* Mg2InNbO6 [R3]: HSE06 calculated band gap 4.9 eV
* alpha-CsReO4 [I41/amd]: HSE06 calculated band gap 5.9 eV
* Na2Pd3S4 [#70]: HSE06 calculated band gap 1.6 eV
* Na6CuCl8 [I4/mmm]: HSE06 calculated band gap 2.5 eV
* KCu4AsS4 [P21]: HSE06 calculated band gap 2.2 eV
* Li2NpSn3Se6 [#12]: HSE06 calculated band gap 1.0 eV
* La2Pd3Al9 [#63]: r2SCAN calculated band gap 0.0 eV
* Fr2HgPdCl6 [I4/mmm]: HSE06 calculated band gap 2.3 eV